Computed values

When a (100) slab of Sn$_{4}$Rh$_{3}$ (approximately 12 Å thick, with Ni on the outermost Rh sites) is calculated with r2SCAN, the electronic DOS in a window of about ±0.2 eV centered on the Fermi energy is 0.525 states/eV per atom. We ran HSE06 on the (10-11) facet of HfCu$_{2}$P$_{2}$ (space group P-3m1) (t$_{film}$ = 8.6 Å) and found that its electronic DOS in a window of about ±0.2 eV centered on the Fermi energy is 0.320 states/eV per atom.